1. α-Al₂O₃ [R3̄c, rhombohedral], Mg_Al-V_O pair, charge -1, atom: O with 3 Al at 1.81 to 1.92 Å and 1 Mg at 1.96 Å, 2.0 Å from the defect: DFT-r2SCAN (remark: the vacancy's electrons may be shared out unevenly) ground-state q_Bader(O) -1.66 e, Δq_Bader(O) relative to the pristine bulk 0.01 e
2. low quartz (SiO₂), S_O-Sn_Si pair, charge 0, atom: O with 1 Si at 1.62 Å and 1 Sn at 1.92 Å, 1.9 Å from the defect: DFT-r2SCAN ground-state q_Bader(O) -1.42 e, Δq_Bader(O) relative to the pristine bulk 0.20 e